Simulation summary

Compound & System & Functional & Remark & Result \\
\hline
Si(111), with one CH3 on each top Si atom & F atom (bonded to Si of the surface) of reacted BF3 (split into CH3BF2 (with CH3 from the slab, with no bond to the surface) and F (on Si)), coverage 0.87 per nm² & r2SCAN+rVV10 & other products may be lower & adsorbate–surface F–Si bond length 1.65 Å; height above the topmost non-hydrogen atom of the adsorbate-free surface -0.3 Å \\
alpha-quartz SiO2 & S-F pair (S_O–F_i), C1-symmetric defect with net charge 0 & r2SCAN meta-GGA & - & F–Si bond length at the defect 1.599 Å; total magnetic moment (spin contribution) 1 μ_B \\